Simulation summary

Crystal & Space group & Theory & Result \\
\hline
PbSr3Se4 & Cmcm & r2SCAN+rVV10 & formation energy -1.9 eV per atom \\
Ta3SiBi2 & Cm & r2SCAN+rVV10 & net magnetic moment 0.0 μB per atom \\
AgBa2C & P-1 & r²SCAN & formation energy -0.2 eV per atom \\
Lu2Co3Ru & P63/mmc & r²SCAN & volume 15 Å³ per atom \\